First-principles data

Compound, Symmetry, Case, Theory, Remark, Substitutional energy [eV]
In4Ga2PAs5, Pmm2, "Sb substituting for As (site 3 of 5), 1 in 10", SG4, doubtful: it includes the strain energy of another functional's geometry, 0.51
trigonal Ca2Cu4GeSi, P-3m1, "Zn_Cu center (next to 3 Cu and 3 Si), on 1 of 16 sublattice sites", r2SCAN, -, 0.14
rhombohedral BaGa4Pd2Pt, R-3m, "In_Ga center (13-fold site), on 1 of 16 sublattice sites", GAM, doubtful: it includes the strain energy of another functional's geometry, 0.59
cubic Cu4HfIr, F-43m, "Ta_Hf center, on 1 of 4 sublattice sites", PBEsol, -, 0.68
CdPSSe2, -, "Sb_Se center in a sheet, on 1 of 12 sublattice sites", N12, doubtful: it includes the strain energy of another functional's geometry, 1.50
trigonal ordered Ba0.25Ca0.75Al2, P3m1, "Ti_Ca center (next to 12 Al, 3 Ba and 1 Ca), on 1 of 9 sublattice sites", PBEsol, -, 1.35
trigonal AlRuZr, P31m, "Zn_Al center, on 1 of 9 sublattice sites", r²SCAN+SOC, doubtful: it includes the strain energy of another functional's geometry, 0.83
orthorhombic CrGaMgS4, Imma, "Sb_S center (next to 1 Cr, 2 Ga and 1 Mg), on 1 of 16 sublattice sites", PBEsol, doubtful, 2.79